Simulation summary

NaLa(SO4)2 (P-1), neutral S vacancy, site 2i at 0.4 0.8 0.82, S-rich / r²SCAN / energy of formation 8.59 eV